Simulation summary

When a near-interface N dangling bond with three Ga back bonds for SiO2 on polar-oriented GaN (0.9 Å into the GaN from interface 2, the N face, (000-1), of GaN against SiO2, total charge 0, reaction: N-H + H′2 → N-H′ + HH′) is calculated with r2SCAN + harmonic transition-state theory (remark: one path at one site in one model; only H's modes are counted; no tunnelling; not checked against measurements), the ratio of forward rate constants for H and D, kf(H)/kf(D), at 125 °C is 2.3, the ratio of forward rate constants for H and D, kf(H)/kf(D), at 400 °C is 2.3, the H/D KIE for the reverse step at 125 °C is 2.3 and the H/D KIE for the reverse step at 400 °C is 2.3.